First-principles data

amorphous HfO2 with 6.7 F/nm², ligand transfer F* + Sn(acac)2 → acac* + SnF(acac), which hands acac to a top Hf atom (originally bonded to 5 F and 1 O), 1.19 nm² surface cell by ωB97M-V//r2SCAN+rVV10 (remark: not checked against measurements; one patch of a glass that a learned potential made; the surface is metastable, as it has a lower form) → energy of the most strongly bound state found relative to the separated reactants -2.70 eV, reaction energy from the most stable bound state found to the separated products 1.99 eV